Computed values

- La4IrAsTe2 [P2/m]: r²SCAN+rVV10 La 5d PDOS at EF (states/eV/La atom) 0.81, La 4f PDOS at EF (states/eV/La atom) 0.074, Ir 5d PDOS at EF (states/eV/Ir atom) 0.16, As 4s PDOS at EF (states/eV/As atom) 0.002, As 4p PDOS at EF (states/eV/As atom) 0.094, Te 5s PDOS at EF (states/eV/Te atom) 0.009